{"formula": "hydroxylated α-cristobalite SiO2(101) (single silanols, 4.9 OH/nm²)", "case": "band of the O-H stretch of hydrogen-bonded OH bonded to Hf and Si (one mode per cell) at the reacting site before the step O-HfI3* + H2O → O-HfI2(OH)* + HI (earlier: HfI4 binds at O-H and loses I as HI), slab model with a cell area of 1.6 nm²", "xc": "r²SCAN+rVV10", "remark": "such values missed their lab check in r2SCAN+rVV10; rough for a hydrogen-bonded group", "anharmonic vibrational frequency in the Morse approximation [cm-1]": 3273}